Calculated properties

Task: estimate the result of a mean-field microkinetic model on rev-vdW-DF2 (worse than guessing on published processes) for thermal ALD of CoSi2 on Si-terminated CoSi2(111) from Co(CH2CHCH2)(CO)3, then SiH3CH3 (doses: 10 Pa for 2 s then 100 Pa for 10 s, with 5 s purges) (remark: this model missed its lab check; growth from the precursor alone may be false; the model has no sink for the precursor's carbon, so any that stays limits growth; unlimited, CVD-like growth from an endless supply of gas, with solid C favoured; the amount may depend on the film's assumed reach).
Answer: net Co atom uptake per ALD cycle at 400 °C 27 atoms/nm² and net Si atom uptake per ALD cycle at 400 °C 53 atoms/nm²

Task: estimate the result of a mean-field microkinetic model on rev-vdW-DF2 (worse than guessing on published processes) for thermal atomic layer deposition of Co on Co(0001) using Co(iPr-amd)2 followed by O2 (doses: 10 Pa for 2 s then 100 Pa for 10 s, with 5 s purges, iPr-amd: N,N'-diisopropylacetamidinate) (remark: this model missed its lab check; the growth of metal is probably false, as such processes give oxides; may miss an oxide, with no Hubbard U; the precursor already loosens a ligand as it lands; the model has no sink for the precursor's carbon, so any that stays limits growth; saturation is unsure, as dense layers rebuild the surface; no growth of Co, with solid Co3O4 favoured; that may be false, as this functional puts deposition too far uphill).
Answer: net Co atom uptake per ALD cycle at 100 °C 0.00 atoms/nm², net Co atom uptake per ALD cycle at 200 °C 0.00 atoms/nm² and net Co atom uptake per ALD cycle at 300 °C 0.00 atoms/nm²